Computed values

r²SCAN+rVV10 gives a surface O atom (bonded to Si, and to Hf of the adsorbate; 1.0 Å below the adsorbate-free surface's top heavy atom) beside reacted Hf(OiPr)4 (split into C9H21HfO3 (on O) and C3H7O (on Si)) on amorphous SiO2 surface at a coverage of 4.1 Si-CH3 groups per nm² (at a coverage of 0.34/nm²) (remark: one small patch, and a learned potential made the glass; other products may be lower) a r(O-Si) of 1.59 Å and an interatomic distance of the O-Hf bond (substrate to adsorbate) of 2.00 Å.